First-principles data

Cr7 Ge1 in #200 (+0.5% isotropic strain within the (001) plane) was studied in HISS, where its density of states within about 0.2 eV of the Fermi level equals 0.467 states/eV per atom, its energy relative to the unstrained cell equals 1.158 meV/atom and its mean in-plane stress, positive in tension equals 3.256 GPa. Au2HgSiS3Te in Cm was studied in r²SCAN, where its volume equals 25.4 Å³ per atom. Within N12, Ca6 S5 in #12 is found to have a volume of 24.0 Å³ per atom. Within GGA-PBEsol, Ag1 S8 Sc5 in #216 is found to have a lowest optical phonon at the zone centre (negative if imaginary) of 81.32 cm⁻¹. Cl6 Hg1 Sn1 in #148 was studied in r2SCAN+D3(BJ), where its volume equals 24.8 Å³ per atom. Se2 Te1 in #166 was studied in rev-vdW-DF2, where its volume equals 27.9 Å³ per atom. Cd2HgMgTe4 in Pmm2 was studied in HISS, where its bulk modulus equals 42 GPa. Within GGA-PBEsol, Au1 In1 Pd4 in #12 (external pressure of 6 GPa) (remark: without LO-TO splitting) is found to have a highest zone-center phonon frequency of 218 cm⁻¹. Hf2 Se3 Te1 in #156 (uniaxial strain ε = -1.5% along [1-100]) was studied in rVV10 (remark: without LO-TO splitting), where its highest zone-center phonon frequency equals 212 cm⁻¹. Sc3Mn2Pd in P4/mmm was studied in r2SCAN+SOC, where its density of states within about 0.2 eV of the Fermi level equals 0.997 states/eV per atom, its largest spin moment on one atom equals 3.794 μB and its largest orbital moment on one atom, in size equals 0.006 μB. Within WC, K2MoOF5 in I4mm is found to have a formation energy of -2.63 eV per atom. chalcopyrite Ga2SbAs was studied in r²SCAN, where its lowest optical phonon at the zone centre (negative if imaginary) equals 68.38 cm⁻¹. Within mBEEF, BaGa2H2 in P-3m1 is found to have a density of states within about 0.2 eV of the Fermi level of 0.048 states/eV per atom. Pd1 Pt5 Si3 in #38 was studied in r²SCAN, where its formation energy equals -0.65 eV per atom. Within HSE06, Cu2 Pd2 Zn1 in #139 is found to have a formation energy of -0.41 eV per atom. Cd2 Se1 Te2 Zn1 in #8 was studied in GGA-PBEsol (remark: doubtful), where its static dielectric constant equals 11.9. Within r²SCAN, As3 Cs1 Mg4 in #123 is found to have a calculated smallest direct gap of 1.715 eV. F6 Mn1 Tl1 in #148 was studied in r²SCAN, where its net magnetic moment equals 0.50 μB per atom. Mo3 Ni2 in #12 was studied in r²SCAN, where its calculated band gap equals 0.00 eV. LuTa2Ru3 in P4/mmm was studied in optB88-vdW, where its density of states within about 0.2 eV of the Fermi level equals 0.793 states/eV per atom. Within HSE06, Cd4 Ge3 Si1 Sr4 in #107 is found to have a volume of 26.4 Å³ per atom. Hf2 Mg1 N1 in #63 was studied in r²SCAN, where its density of states within about 0.2 eV of the Fermi level equals 0.473 states/eV per atom. Cd1 Cl2 O2 Pb2 in #12 was studied in HSE06, where its calculated band gap equals 3.35 eV. Within r²SCAN, Ba3 O1 S2 in #164 (uniaxial strain ε = +2.4% along [1-100]) is found to have a calculated smallest direct gap of 2.558 eV. Ag1 Ca1 Pd2 Pt2 in #44 was studied in r²SCAN, where its bulk modulus equals 142 GPa. Ga2 Se2 Te1 in #166 (+0.5% isotropic strain within the (0001) plane) was studied in r2SCAN+rVV10, where its strain normal to the (0001) plane equals -0.449 %. As1 In1 in #129 was studied in LDA (remark: doubtful), where its density of states within about 0.2 eV of the Fermi level equals 0.194 states/eV per atom and its mean Fermi velocity equals 5.194 10⁵ m/s. Al1 C1 Ta1 Ti1 in #187 was studied in LAK, where its density of states within about 0.2 eV of the Fermi level equals 0.333 states/eV per atom. Fe2Co in P-3m1 (+3% biaxial strain in the (0001) plane) was studied in EAM (force field), where its lowest optical phonon at the zone centre (negative if imaginary) equals 130.8 cm⁻¹. Cd1 Cl1 O2 P1 in #11 was studied in GGA-PBEsol, where its lowest optical phonon at the zone centre (negative if imaginary) equals -400.6 cm⁻¹, its mean electronic relative permittivity equals 4.378 and its long-wavelength refractive index (mean over directions) equals 2.092. Al2 Cd1 Se1 Te3 in #1 was studied in DD-RSH-CAM, where its calculated smallest direct gap equals 2.749 eV. Ag2 Ca1 Zn2 in #139 was studied in HSE06, where its volume equals 20.9 Å³ per atom.